Computed values

r²SCAN with HSE06's shift gives a-Zr0.61La0.24Hf0.15O0.788N0.728 (remark: a learned potential made the glass) a computed optical gap E_opt from Tauc extrapolation of 3.06 eV and a refractive index (633 nm) of 2.499.